DFT results

| Formula | Space group | Theory | Computed E$_{gap}$ [eV] |
|---|---|---|---|
| Ca$_{5}$Si$_{3}$ | No. 140 | DFT (r2SCAN) | 0.00 |
| Na2RaU2O7 | I4/mmm | hybrid DFT (HSE06) | 3.81 |
| Ni$_{2}$BaGe | No. 166 | DFT (r2SCAN) | 0.00 |
| Mn$_{4}$Y$_{8}$Ba$_{5}$O$_{21}$ | No. 87 | hybrid DFT (HSE06) | 3.32 |
| InRh$_{2}$Nb$_{2}$Sb | No. 122 | hybrid DFT (HSE06) | 0.86 |
| Sn$_{2}$CoZr$_{2}$ | No. 12 | DFT (r2SCAN) | 0.00 |
| C₁₀H₁₂AgN₅O₃ | C2/c | hybrid DFT (HSE06) | 3.97 |
| L21 TiRu$_{2}$Ge | - | hybrid DFT (HSE06) | 0.69 |